With rev-vdW-DF2, we obtain for a nanosheet of monoclinic InSiS₃ [C2/m] (1 monolayer) a cleavage energy of 0.29 J m-2. With BEEF-vdW, we obtain for trigonal AlSiS₃ [P3̄1m] a calculated band gap E_g of 1.98 eV. With HSE06 hybrid DFT, we obtain for Ta_Nb[0] in tetragonal Ta-Nb-Co-Al compound TaNbCo₃Al₃ [P4mm] (supercell size: 32 atoms) a density of states within about 0.4 eV of the Fermi energy of 0.394 states/eV per atom, a spin polarisation in the vicinity of the Fermi level of -1.53 %, a cell spin magnetic moment of 19.92 μB and a largest local spin magnetic moment μ_spin of 2.076 μB. Calculations on V_S[0] (site 2 of 5) in monoclinic Cd₆S₅Se [Cm] (supercell size: 36 atoms) with DFT (PBEsol) yield a calculated widest gap in the density of states around E_F of 1.485 eV and a calculated HOMO-LUMO gap of 1.485 eV. With r2SCAN meta-GGA, we obtain for the (110) facet of tetragonal Ag-Cu compound AgCu₃ [P4/mmm] (film thickness 9.5 Å) a γ_surf of 1.40 J m-2. With LAK, we obtain for Laᵢ[0] in tetragonal lanthanum nitride LaN₂ [I4/mmm] (supercell size: 24 atoms) a density of states within about 0.4 eV of the Fermi energy of 0.454 states/eV per atom. With r2SCAN meta-GGA, we obtain for Sr2TeSeV4O16 [C2/m] an E_form of -2.29 eV per atom. With HSE06 hybrid DFT, we obtain for the (101̄0) facet of hexagonal strontium nickel germanide SrNi₃Ge₂ [P6₃/mmc] (film thickness 6.9 Å) (remark: doubtful: it includes the strain energy of another functional's geometry) a γ_surf of 1.58 J m-2. Calculations on orthorhombic Fe-Pd compound Fe₃Pd₅ [Cmmm] with WC yield a density of states within about 0.4 eV of the Fermi energy of 0.820 states/eV per atom, a spin polarisation in the vicinity of the Fermi level of -59.31 % and a largest local spin magnetic moment μ_spin of 3.111 μB. Calculations on monoclinic Ge₅Si [P2₁] with r2SCAN+rVV10 (remark: doubtful: it includes the strain energy of another functional's geometry) yield an E_form of 0.18 eV per atom. Calculations on a (010) film of Mg3Ga2Al (about 7 Å thick ({001} on the underlying tetragonal axes), with Ag for the outermost Mg) with HSE12+SOC yield a density of states within about 0.2 eV of the Fermi energy of 0.361 states/eV per atom. Calculations on Teᵢ[0] in orthorhombic Cd₆SSe₂Te₃ [Pmm2] (pure-element reservoirs, 24-atom supercell) with r2SCAN+SOC (remark: doubtful: it includes the strain energy of another functional's geometry) yield an E_f of 1.60 eV. With DFT (PBEsol), we obtain for the (110) facet of monoclinic La₃NOS₂ [C2/m] (film thickness 7.8 Å) a γ_surf of 1.09 J m-2. Calculations on InBi3S2SeTe3 [Imm2] with r2SCAN meta-GGA yield a mean interatomic distance between bismuth and its 6 nearest neighbouring atoms of 3.141 Å. Calculations on RhPt2Zn4 [I4/mmm] with r2SCAN meta-GGA yield a cell length a of 5.809 Å and a c-axis lattice parameter of 6.318 Å. With DFT-LDA, we obtain for the (010) surface of WPt2Ge3 [Pmc21] (9.3 Å film) an E_vac − E_F of 4.92 eV. With PET-MAD-S 1.6 (machine-learned potential), we obtain for Nb2AsP [Cm] a Hill-averaged shear modulus G_H of 94.41 GPa, a Hill-averaged Young's modulus of 237.3 GPa, a polycrystalline Poisson's ratio ν (Hill average) of 0.257, a v_L (polycrystal) of 6.321 km/s, a speed of sound (shear waves, polycrystal) of 3.615 km/s and a Debye temperature from elastic constants of 467.2 K. Calculations on the (001) facet of orthorhombic Mn-Fe-Co compound Mn₆FeCo₅ [Immm] (film thickness 17.8 Å) with DFT (PBEsol) yield an E_vac − E_F of 4.82 eV. With DFT (PBEsol), we obtain for a neutral Al-on-Rh antisite in MgIrRhAl [F-43m] (32-atom cell, from the pure elements) (remark: doubtful) an E_f of 0.80 eV. With r2SCAN meta-GGA, we obtain for the (101) facet of tetragonal Ti-Ga compound Ti₅Ga₃ [I4/mcm] (film thickness 4.4 Å) a γ_surf of 1.85 J m-2. Calculations on V_Se[0] (site 2 of 3) in orthorhombic Ga₄Se₃S [Pmn2₁] (pure-element reservoirs, 32-atom supercell) with PBEsol+D3(BJ) (remark: doubtful: it includes the strain energy of another functional's geometry) yield an E_f of 2.94 eV. With SOGGA, we obtain for Mg_In in tetragonal indium gallium aluminum nitride InGaAl₂N₄ [P4̄2c] (site fraction 1/4) an energy of substitution of 0.21 eV. With DFT (PBEsol), we obtain for BaAu3Bi3 [P63/m] a lowest Γ-point phonon frequency excluding acoustic modes (imaginary reported as negative) of 22.53 cm^-1. Calculations on the (101) facet of scheelite-type ScVO₄ (film thickness 8.8 Å) with HISS yield an electron affinity (EA) of 2.99 eV.